Calculated properties

The neutral point defect V_{Ni} (site 1 of 5) in tetragonal MoNi₁₄Ga [P4/mmm] (32-atom supercell) was studied in PBEsol+DMFT, where its maximum PM-phase persistent d-shell moment equals 0.417 μ_B and its maximum instantaneous local moment of a d shell equals 1.787 μ_B. Within PBEsol+DMFT, the point defect Ti_{Al} in cubic MoAl₁₂ [Im3̄] (dopant: Ti, 8.33%) is found to have a maximum PM-phase persistent d-shell moment of 0.252 μ_B and a maximum instantaneous local moment of a d shell of 1.705 μ_B. Within PBEsol+DMFT, hexagonal ScMn₆GaGe₅ [P6̄m2] is found to have a maximum PM-phase persistent d-shell moment of 1.866 μ_B and a maximum instantaneous local moment of a d shell of 2.600 μ_B. Within PBEsol+DMFT, the point defect Mo_{V} in tetragonal MgV₂Ga₄ [I4/mmm] (substitution level 1/8) (remark: doubtful: the result may owe much to the strain of another method's geometry) is found to have a maximum PM-phase persistent d-shell moment of 0.661 μ_B and a maximum instantaneous local moment of a d shell of 2.034 μ_B. trigonal CoAl₅ [P3̄m1] was studied in PBEsol+DMFT, where its maximum PM-phase persistent d-shell moment equals 0.341 μ_B and its maximum instantaneous local moment of a d shell equals 1.407 μ_B. Within PBEsol+DMFT, Fe substituting for Cu in Mg3Y2Cu [R-3m] (1 in 4) is found to have a maximum PM-phase persistent d-shell moment of 2.476 μ_B and a maximum instantaneous local moment of a d shell of 2.663 μ_B. The point defect Cu_{Ni} (5-fold site) in orthorhombic Y₂CoNi₃As₄ [C222] (substitution level 1/9) was studied in PBEsol+DMFT, where its maximum PM-phase persistent d-shell moment equals 0.629 μ_B and its maximum instantaneous local moment of a d shell equals 1.478 μ_B. Within PBEsol+DMFT, Nb3Ga2C [P4132] is found to have a maximum PM-phase persistent d-shell moment of 0.058 μ_B, a maximum instantaneous local moment of a d shell of 1.689 μ_B and a quasi-particle mass in units of the bare band mass of 1.084. Within PBEsol+DMFT, Al substituting for Sn (6-fold site) in CuMn2Sn2 [Pmma] (12.5% Al) is found to have a maximum PM-phase persistent d-shell moment of 2.884 μ_B and a maximum instantaneous local moment of a d shell of 3.197 μ_B. The point defect Li_{Ga} in hexagonal Ti₆Ga₂As [P6̄2m] (dopant: Li, 25%) was studied in PBEsol+DMFT, where its maximum PM-phase persistent d-shell moment equals 0.246 μ_B and its maximum instantaneous local moment of a d shell equals 1.681 μ_B. CsCl-type iron monoaluminide was studied in PBEsol+DMFT, where its maximum PM-phase persistent d-shell moment equals 0.571 μ_B and its maximum instantaneous local moment of a d shell equals 1.726 μ_B. Within PBEsol+DMFT, a neutral Ni vacancy in MnFe2Ni [I4/mmm] (36-atom cell) is found to have a maximum PM-phase persistent d-shell moment of 2.114 μ_B and a maximum instantaneous local moment of a d shell of 2.810 μ_B. Within PBEsol+DMFT, Ti6C2O [P42/mnm] is found to have a maximum PM-phase persistent d-shell moment of 0.093 μ_B, a maximum instantaneous local moment of a d shell of 1.589 μ_B and a quasi-particle mass in units of the bare band mass of 1.192. The neutral point defect V_{Ni} in hexagonal Sr₂NiCuSb₂ [P6̄m2] (24-atom supercell) was studied in PBEsol+DMFT, where its maximum PM-phase persistent d-shell moment equals 0.218 μ_B and its maximum instantaneous local moment of a d shell equals 0.931 μ_B. Within PBEsol+DMFT, FeRhPd [P4/nmm] is found to have a maximum PM-phase persistent d-shell moment of 2.571 μ_B and a maximum instantaneous local moment of a d shell of 2.823 μ_B. Within PBEsol+DMFT, the point defect Si_{As} in orthorhombic Pt₅NiAs [Pmmm] (substitution level 1/4) is found to have a maximum PM-phase persistent d-shell moment of 0.541 μ_B and a maximum instantaneous local moment of a d shell of 1.065 μ_B.